Computed values

crystal  symmetry  functional  computed band gap by G0W0, before the exciton [eV]
monoclinic Cs₂GeTeSe₂  C2/m, No. 12  G0W0@r2SCAN, before the exciton  2.37
triclinic Sb₂O(SO₄)(TeO₃)  P1̄, No. 2  G0W0@r2SCAN, before the exciton  5.55